Computed values

Compound & Case & Theory & Remark & NQCC C_Q for ²H [MHz] & EFG asymmetry parameter η \\
\hline
amorphous InGaZnO4 & H atom (neighbours In at 1.82 Å (which has 4 O), In at 1.96 Å (5 O); nearest O at 2.52 and 2.53 Å) at interstitial H (charge -1; as H on metal; nearest metals In at 1.8 Å, In at 2.0 Å, Ga at 2.7 Å, Zn at 2.7 Å and Zn at 3.0 Å) & LAK on r2SCAN geometries & such values missed their lab check, which had only other elements; a learned potential made the glass; usually not the lowest form at this charge; includes a lasting rearrangement of the glass & 0.062 & 0.25 \\